First-principles data

## La₂Se₃ (space group R-3c, no. 167), temperature: 300
Boltzmann equation in PET-MAD, on a structure that the potential relaxed and DFT didn't results
ratio of coherences' conductivity κ_C to total lattice thermal conductivity at room temperature (Boltzmann equation, machine-learned force field): 9 %
four-phonon scattering fraction for heat-carrying phonons at room temperature (BTE, MLIP): 8 %
κ-weighted median phonon MFP (MLIP, BTE, 300 K): 22.5 nm

## LiGaRh₄O₈ (space group F-43m, no. 216), temperature: 300
Boltzmann equation in PET-MAD, on a structure that the potential relaxed and DFT didn't results
ratio of coherences' conductivity κ_C to total lattice thermal conductivity at room temperature (Boltzmann equation, machine-learned force field): 1 %
four-phonon scattering fraction for heat-carrying phonons at room temperature (BTE, MLIP): 3 %
κ-weighted median phonon MFP (MLIP, BTE, 300 K): 180.3 nm

## PdTeO₃ (space group Pnma, no. 62), temperature: 300
Boltzmann equation in PET-MAD, on a structure that the potential relaxed and DFT didn't results
ratio of coherences' conductivity κ_C to total lattice thermal conductivity at room temperature (Boltzmann equation, machine-learned force field): 8 %
four-phonon scattering fraction for heat-carrying phonons at room temperature (BTE, MLIP): 7 %
κ-weighted median phonon MFP (MLIP, BTE, 300 K): 19.6 nm

## Sr₃LaCu₈P₁₅ (space group C2/c, no. 15), temperature: 300
Boltzmann equation in PET-MAD, on a structure that the potential relaxed and DFT didn't results
ratio of coherences' conductivity κ_C to total lattice thermal conductivity at room temperature (Boltzmann equation, machine-learned force field): 25 %
four-phonon scattering fraction for heat-carrying phonons at room temperature (BTE, MLIP): 20 %
κ-weighted median phonon MFP (MLIP, BTE, 300 K): 26.1 nm

## RbSbO₂ (space group C2/c, no. 15), temperature: 300
Boltzmann equation in PET-MAD, on a structure that the potential relaxed and DFT didn't results
ratio of coherences' conductivity κ_C to total lattice thermal conductivity at room temperature (Boltzmann equation, machine-learned force field): 12 %
four-phonon scattering fraction for heat-carrying phonons at room temperature (BTE, MLIP): 21 %
κ-weighted median phonon MFP (MLIP, BTE, 300 K): 8.8 nm

## CaMg₂Sb₂ (space group P-3m1, no. 164), temperature: 300, grain: 50
Boltzmann equation in PET-MAD, on a structure that the potential relaxed and DFT didn't results
ratio of coherences' conductivity κ_C to total lattice thermal conductivity at room temperature (Boltzmann equation, machine-learned force field): 1 %
four-phonon scattering fraction for heat-carrying phonons at room temperature (BTE, MLIP): 9 %
κ-weighted median phonon MFP (MLIP, BTE, 300 K): 43.5 nm
mean LTC in 50 nm grains at room temperature from Boltzmann transport calculations using a machine-learned force field: 2.45 W/m·K

## LiLuS₂ (space group R-3m, no. 166), temperature: 300
Boltzmann equation in PET-MAD, on a structure that the potential relaxed and DFT didn't results
ratio of coherences' conductivity κ_C to total lattice thermal conductivity at room temperature (Boltzmann equation, machine-learned force field): 5 %
four-phonon scattering fraction for heat-carrying phonons at room temperature (BTE, MLIP): 14 %
κ-weighted median phonon MFP (MLIP, BTE, 300 K): 15.7 nm

## marcasite-type RuP₂, temperature: 300
Boltzmann equation in PET-MAD, on a structure that the potential relaxed and DFT didn't results
ratio of coherences' conductivity κ_C to total lattice thermal conductivity at room temperature (Boltzmann equation, machine-learned force field): 0.0 %
four-phonon scattering fraction for heat-carrying phonons at room temperature (BTE, MLIP): 5 %
κ-weighted median phonon MFP (MLIP, BTE, 300 K): 51.3 nm